| compound | space group | functional | E_f [eV atom⁻¹] | experimental value |
|---|---|---|---|---|
| Y3N2 | R-3m | r2SCAN+rVV10 | -1.60 | - |
| barium manganese arsenide | No. 139 | r2SCAN | -0.99 | - |
| ZnMg2As2 | No. 142 | r2SCAN | -0.56 | - |
| SrC3H | No. 164 | r2SCAN | -0.27 | - |
| WFeN2 | No. 194 | r2SCAN | -0.40 | - |
| BOF | Pbca | r2SCAN | -2.76 | B3O3F3 (phase not stated): formation enthalpy -2454 kJ/mol (298.15 K, solution calorimetry) |
| TaLuSr2N4 | No. 13 | HSE06 | -1.23 | - |
| Mg2Cu2Be15 | R-3m | r2SCAN | 0.01 | - |
| BeCo3Si4 | No. 166 | r2SCAN | -0.39 | - |
| ZrLaSbO6 | No. 149 | PBE0 | -2.80 | - |
| Pb3Ca2O8 | No. 12 | r2SCAN | -1.61 | - |
| Y5Ge6 | Cmmm | r2SCAN | -0.86 | - |
| BeBa3Te2S3 | No. 193 | r2SCAN+rVV10 | -1.75 | - |
| Au4Ta3Sc3 | No. 123 | PBEsol | -0.51 | - |
| Ga3Zn2 | No. 139 | vdW-DF-cx | 0.04 | - |
| Ga3B17N18 | No. 38 | HSE06 | -1.07 | - |
| AlMnSi | No. 107 | r2SCAN | -0.29 | - |
| PbCoGeO4 | P21 | r2SCAN+U | -1.59 | - |
| barium hexafluorogermanate | No. 166 | r2SCAN+rVV10 | -3.42 | - |
| AsP4 | No. 36 | HSEsol | 0.00 | - |
| In3AuPd2Ti3Li2 | No. 107 | HSEsol | -0.45 | - |
| In2Cs2As3 | No. 12 | r2SCAN | -0.50 | - |
| Si8BC8P | No. 156 | r2SCAN+rVV10 | -0.31 | - |
| ZnCdI4 | No. 82 | r2SCANh | -0.76 | - |
| chalcopyrite CuBTe2 | - | HSE06+D3 | 0.06 | - |
| Zn6TlNaK2O8 | No. 1 | r2SCAN | -1.47 | - |
| AgAlGe2As4 | I-4 | r2SCAN | -0.13 | - |
| Ti2ZrZn3N6 | No. 9 | r2SCANh | -1.10 | - |
| Fe4AlGe | C2/m | r2SCAN | -0.11 | - |
| Ti4Pd5Sb5 | I-4 | r2SCAN | -0.64 | - |
| KTe2 | No. 51 | r2SCAN+rVV10 | -0.69 | - |
| Cu3GeS4 | I-42m | r2SCAN+rVV10 | -0.43 | - |